Calculated properties

compound, space group, case, theory, result
HgIn3Ge3SbO14, R-3m, -, r²SCAN, mean atomic volume 11.1 Å³ per atom
Ta17C9N10, C2/m, (80-1) surface, r²SCAN, E_vac − EF 3.41 eV
Pd2HfSe2, P-3m1, -, r²SCAN, crystallographic density Dx 8.83 g/cm3; energy of cohesion 4.55 eV/atom; electronic density of states at the Fermi level N(EF) 0.285 per eV per atom
Sr19O18(O2), P4/nnc, -, r²SCAN, formation energy -2.81 eV/atom
AsS2(11-1) surface, P21, -, r²SCAN+rVV10, E_surf 0.23 J/m2
KSc4O2N3, R-3m, -, r²SCAN+rVV10, mean atomic volume 12.2 Å³ per atom
MgTi3N4, Cmmm, -, r²SCAN, elongation of the Wulff polyhedron 1; flatness of the Wulff construction 1.02; weighted surface energy of the Wulff shape 1.39 J/m2; E_f of a 5 nm nanoparticle -1.646 eV/atom; equilibrium crystal shape (ECS) sphericity Ψ 0.81
ThRh2As, P21/c, -, r²SCAN+rVV10, elastic shear modulus 35 GPa; E 96 GPa
Ti2Al5Ge, Cmmm, -, r²SCAN, net spin moment 0.00 μB/atom
Pt5Hg4Bi4, R-3m, -, r²SCAN, elastic shear modulus 21 GPa; E 60 GPa
PdGa5Al3O14, Cm, -, r²SCAN, mean atomic volume 10.4 Å³ per atom
Ba5Sc2Sn2O11F2, I4/mmm, -, HSE06, calculated band gap 3.32 eV